Computed values

| formula | symmetry | method | shear modulus G [GPa] | tensile modulus [GPa] |
|---|---|---|---|---|
| Cd5Fe6O14 | Cmc21 | r2SCAN meta-GGA | 24 | 67 |
| Co2GaN3 | Imm2 | r2SCAN meta-GGA | 57 | 153 |
| Ta4FeSi | P4/mcc | r2SCAN meta-GGA | 124 | 314 |
| scandium hafnium titanium nitride (ScHf$_8$TiN$_{12}$) | P2/m | r2SCAN meta-GGA | 142 | 352 |
| Mo$_2$Be$_2$Mg$_2$CaN$_6$ | P$\bar{3}$m1 | r2SCAN meta-GGA | 180 | 429 |
| chromium molybdenum oxide (Cr$_2$MoO$_6$) | P$\bar{4}$2$_1$m | r2SCAN+U | 118 | 304 |
| calcium beryllium nitride (Ca$_2$BeN$_2$) | I4/mmm | r2SCAN meta-GGA | 44 | 113 |
| Nd3Cu3Sb4 | R3m | r2SCAN+rVV10 | 32 | 83 |